Computed values

compound; case; method; remark; result
In-Ga-Zn oxide (amorphous, 3:1:2 metal atomic ratio); "O atom (bonded to 2 In and 2 Zn; 3.76 Å from the defect) at interstitial H (charge +1; as a hydroxyl; nearest metals In at 2.6 Å, In at 2.7 Å, In at 2.7 Å, Zn at 2.9 Å and Ga at 3.0 Å)"; LAK on r2SCAN geometries; "such values missed their lab check; a learned potential made the glass; the structure isn't a minimum in HSE06"; quadrupole coupling C_Q of ¹⁷O 2.32 MHz
amorphous InGaZnO₄ with a low mass density of 4.75 g cm⁻³; "O atom (bonded to 2 Ga and 2 Zn; 2.83 Å from the defect) at an O vacancy holding two H (charge 0; as two H on metals; the missing O was bonded to 1 In, 1 Ga and 1 Zn; nearest metals Ga at 2.0 Å, Zn at 2.2 Å, In at 2.2 Å, Ga at 3.0 Å and Zn at 3.7 Å)"; HSE06 on r2SCAN geometries; "such values missed their lab check; a learned potential made the glass"; quadrupole coupling C_Q of ¹⁷O 2.95 MHz
In-Ga-Zn oxide (amorphous, 4:2:3 metal atomic ratio); O atom (bonded to 2 In, 1 Ga and 1 Zn at 1.92 to 2.29 Å), sample 5, generated by quenching, no defect introduced; r2SCAN with semicore states; "such values missed their lab check; a learned potential made the glass"; quadrupole coupling C_Q of ¹⁷O 3.69 MHz
In-Ga-Zn oxide (amorphous, 1:1:2 metal atomic ratio); "O atom (bonded to 1 In and 3 Zn; 3.91 Å from the defect) at interstitial H (charge -1; as H on metal; nearest metals Ga at 1.6 Å, Zn at 2.1 Å, Ga at 2.6 Å, Zn at 2.7 Å and Ga at 3.1 Å)"; DFT-r2SCAN; "such values missed their lab check; a learned potential made the glass; usually not the lowest form at this charge"; "quadrupole coupling C_Q of ¹⁷O 2.25 MHz; field-gradient asymmetry η 0.65"
In-Ga-Zn oxide (amorphous, 1:3:6 metal atomic ratio); "O atom (bonded to 1 Ga and 3 Zn; 3.01 Å from the defect) at an O vacancy holding one H (charge +1; as H on metal; the missing O was bonded to 1 In, 1 Ga and 1 Zn; nearest metals Ga at 2.0 Å, Zn at 2.3 Å, In at 2.7 Å, Zn at 3.3 Å and Zn at 3.5 Å)"; DFT-r2SCAN; "such values missed their lab check; a learned potential made the glass; includes a lasting rearrangement of the glass"; "quadrupole coupling C_Q of ¹⁷O -1.55 MHz; field-gradient asymmetry η 0.44"
amorphous indium zinc oxide with an atomic In:Zn ratio of 1:5; O atom (bonded to 1 In and 3 Zn at 1.99 to 2.16 Å), sample 1, generated by quenching, no defect introduced; HSE06 on r2SCAN geometries; "such values missed their lab check; a learned potential made the glass"; quadrupole coupling C_Q of ¹⁷O 4.13 MHz
In-Ga-Zn oxide (amorphous, 4:1:1 metal atomic ratio); "O atom (bonded to 3 In and 1 Zn; 3.45 Å from the defect) at interstitial H (charge +1; as a hydroxyl; nearest metals Zn at 2.2 Å, Zn at 2.3 Å, In at 2.7 Å, In at 2.7 Å and In at 2.8 Å)"; DFT-r2SCAN; "such values missed their lab check; a learned potential made the glass; includes a lasting rearrangement of the glass"; "quadrupole coupling C_Q of ¹⁷O 1.86 MHz; field-gradient asymmetry η 0.69"
amorphous gallium zinc oxide with an atomic Ga:Zn ratio of 2:1; O atom (bonded to 2 Ga and 2 Zn at 1.91 to 2.07 Å), sample 2, generated by quenching, no defect introduced; HSE06 on r2SCAN geometries; "such values missed their lab check; a learned potential made the glass; the sign means little, as η is near 1"; quadrupole coupling C_Q of ¹⁷O 2.69 MHz
amorphous In-Ga-Zn oxide (In:Ga:Zn = 2:1:1); O atom (bonded to 1 In, 1 Ga and 1 Zn at 1.83 to 2.12 Å), defect-free, quenched sample 5; r2SCAN with semicore states; "such values missed their lab check; a learned potential made the glass"; quadrupole coupling C_Q of ¹⁷O 4.18 MHz
In-Ga-Zn oxide (amorphous, 1:1:4 metal atomic ratio); O atom (bonded to 1 In, 1 Ga and 1 Zn at 1.83 to 2.22 Å), sample 4, generated by quenching, no defect introduced; DFT-r2SCAN; "such values missed their lab check; a learned potential made the glass"; "quadrupole coupling C_Q of ¹⁷O 4.88 MHz; field-gradient asymmetry η 0.27"
amorphous In-Ga-Zn oxide (In:Ga:Zn = 3:1:1); "O atom (bonded to 3 In and 1 Zn; to 4 In and 1 Zn without the defect; 2.92 Å from the defect) at an O vacancy (charge +2; the missing O was bonded to 2 In and 2 Zn; nearest metals Zn at 2.2 Å, Zn at 2.7 Å, In at 2.9 Å, Ga at 3.1 Å and Ga at 3.1 Å)"; DFT-r2SCAN; "such values missed their lab check; a learned potential made the glass"; "quadrupole coupling C_Q of ¹⁷O 2.53 MHz; field-gradient asymmetry η 0.73"
In-Ga-Zn oxide (amorphous, 1:4:1 metal atomic ratio); "O atom (bonded to 2 Ga and 2 Zn; 3.86 Å from the defect) at interstitial H (charge -1; as H on metal; nearest metals In at 1.9 Å, In at 2.0 Å, Zn at 2.8 Å, In at 2.9 Å and Ga at 3.2 Å)"; HSE06 on r2SCAN geometries; "such values missed their lab check; a learned potential made the glass; usually not the lowest form at this charge"; quadrupole coupling C_Q of ¹⁷O 2.67 MHz
amorphous indium gallium oxide with an atomic In:Ga ratio of 3:1; "O atom (bonded to 3 In and 1 Ga; 3.40 Å from the defect) at an O vacancy (charge +2; the missing O was bonded to 1 In and 2 Ga; nearest metals Ga at 2.1 Å, In at 2.3 Å, Ga at 2.8 Å, In at 3.4 Å and Ga at 3.4 Å)"; DFT-r2SCAN; "such values missed their lab check; a learned potential made the glass; includes a lasting rearrangement of the glass"; "quadrupole coupling C_Q of ¹⁷O -2.95 MHz; field-gradient asymmetry η 0.84"
In-Ga-Zn oxide (amorphous, 2:2:1 metal atomic ratio); O atom (bonded to 1 In, 2 Ga and 1 Zn at 1.82 to 2.25 Å), sample 7, generated by quenching, no defect introduced; DFT-r2SCAN; "such values missed their lab check; a learned potential made the glass"; "quadrupole coupling C_Q of ¹⁷O 3.85 MHz; field-gradient asymmetry η 0.69"
amorphous indium zinc oxide with an atomic In:Zn ratio of 1:1; "O atom (bonded to 3 In and 1 Zn; 3.04 Å from the defect) at an O vacancy holding two H (charge 0; as two H on metals; the missing O was bonded to 2 In and 1 Zn; nearest metals Zn at 1.9 Å, In at 2.0 Å, In at 2.1 Å, In at 3.1 Å and In at 3.4 Å)"; DFT-r2SCAN; "such values missed their lab check; a learned potential made the glass; includes a lasting rearrangement of the glass; the sign means little, as η is near 1"; "quadrupole coupling C_Q of ¹⁷O 1.77 MHz; field-gradient asymmetry η 1"
amorphous indium zinc oxide with an atomic In:Zn ratio of 2:1; O atom (bonded to 2 In and 1 Zn at 1.88 to 2.20 Å), sample 1, generated by quenching, no defect introduced; LAK on r2SCAN geometries; "such values missed their lab check; a learned potential made the glass"; quadrupole coupling C_Q of ¹⁷O 4.58 MHz
amorphous In-Ga-Zn oxide (In:Ga:Zn = 3:2:1); "O atom (bonded to 3 In; to 4 In without the defect; 2.37 Å from the defect) at an O vacancy holding one H (charge +1; as H on metal; the missing O was bonded to 2 In and 1 Zn; nearest metals In at 1.9 Å, Zn at 2.3 Å, In at 2.6 Å, Ga at 2.9 Å and Ga at 3.3 Å)"; HSE06 on r2SCAN geometries; "such values missed their lab check; a learned potential made the glass; includes a lasting rearrangement of the glass"; quadrupole coupling C_Q of ¹⁷O 4.68 MHz
In-Ga-Zn oxide (amorphous, 1:2:1 metal atomic ratio); O atom (bonded to 1 In and 2 Zn at 1.90 to 2.05 Å), sample 1, generated by quenching, no defect introduced; DFT-r2SCAN; "such values missed their lab check; a learned potential made the glass"; "quadrupole coupling C_Q of ¹⁷O 3.89 MHz; field-gradient asymmetry η 0.30"
In-Ga-Zn oxide (amorphous, 5:1:6 metal atomic ratio); "O atom (bonded to 1 In and 2 Zn; 3.72 Å from the defect) at an O vacancy (charge +2; the missing O was bonded to 2 In and 1 Ga; nearest metals In at 2.2 Å, Ga at 2.5 Å, Zn at 3.2 Å, Zn at 3.3 Å and In at 3.3 Å)"; HSE06 on r2SCAN geometries; "such values missed their lab check; a learned potential made the glass; includes a lasting rearrangement of the glass"; quadrupole coupling C_Q of ¹⁷O 4.62 MHz
amorphous In-Ga-Zn oxide (In:Ga:Zn = 2:1:2); "O atom (bonded to 2 In and 1 Ga; 3.92 Å from the defect) at interstitial H (charge -1; as H on metal; nearest metals In at 1.8 Å, Zn at 1.8 Å, In at 3.0 Å, Zn at 3.1 Å and Zn at 3.2 Å)"; DFT-r2SCAN; "such values missed their lab check; a learned potential made the glass; usually not the lowest form at this charge"; "quadrupole coupling C_Q of ¹⁷O 5.33 MHz; field-gradient asymmetry η 0.64"
amorphous In2O3; "O atom (bonded to 4 In; 3.56 Å from the defect) at interstitial H (charge -1; as H on metal; nearest metals In at 1.9 Å, In at 1.9 Å, In at 2.7 Å, In at 2.7 Å and In at 3.4 Å)"; HSE06 on r2SCAN geometries; "such values missed their lab check; a learned potential made the glass; usually not the lowest form at this charge; includes a lasting rearrangement of the glass"; quadrupole coupling C_Q of ¹⁷O 2.80 MHz
In-Ga-Zn oxide (amorphous, 10:1:1 metal atomic ratio); "O atom (bonded to 3 In and 1 Zn; 3.20 Å from the defect) at interstitial H (charge -1; as a hydroxyl; nearest metals In at 2.6 Å, Zn at 2.6 Å, In at 2.7 Å, In at 2.8 Å and Zn at 2.9 Å)"; HSE06 on r2SCAN geometries; "such values missed their lab check; a learned potential made the glass; it may ionize in a larger cell; metals trap two of the electrons, and in HSE06 such forms are almost never as stable as charge +1"; quadrupole coupling C_Q of ¹⁷O 3.39 MHz